Task: estimate the optB88-vdW//rev-vdW-DF2 result for SiH3Cl adsorbed on Si-terminated MnP-type RhSi(011) (axes b < a < c) precovered with 12.6 Si per nm² (1.58 nm² cell) (remark: the same calculation in rev-vdW-DF2 missed its lab check on clean surfaces; the search may have missed a lower arrangement of the layer).
Answer: adsorption energy, with more negative values meaning stronger binding -0.42 eV

Q: What does transition-state theory on rev-vdW-DF2//r2SCAN+rVV10 give for the etch step CF3I(g) → CF3 (on 1 O and 1 Zr) + I (on 2 Zr), with the surface's O-Zr formed (CF3I breaking its C-I bond) on bare monoclinic ZrO2(001) (1.07 nm² cell) (remark: not checked against measurements; the surface is metastable, as it has a lower form)?
A: The log10 r (r in s⁻¹ per free site) from the gas phase at 1 Torr, 25 °C is -17.2, the log10 r (r in s⁻¹ per free site) from the gas phase at 1 Torr, 250 °C is -9.4, the log10 r (r in s⁻¹ per free site) from the gas phase at 1 Torr, 600 °C is -5.1, the log10 k_ads→TS (s⁻¹) at 25 °C, adsorbed state as reactant is -14.1, the log10 k_ads→TS (s⁻¹) at 250 °C, adsorbed state as reactant is -2.7 and the log10 k_ads→TS (s⁻¹) at 600 °C, adsorbed state as reactant is 3.4.

Q: What does GGA-PBEsol give for Ga diffusion in bulk Ru (remark: the same calculation in r2SCAN missed its lab check)?
A: The Em of the Ga–vacancy complex on Ru sites is 2.24 eV.

Task: estimate the DD-PBE0 on HSE06 geometries result for Si on Hf's site next to Zr on Hf's site in monoclinic HfO2 [P21/c] (charge +1, spin 1/2, about C1 symmetry, nucleus: Hf with 7 O at 2.05 to 2.23 Å, 2.18 Å from the atom with the most spin).
Answer: Voronoi atomic spin population ρ -0.005 electrons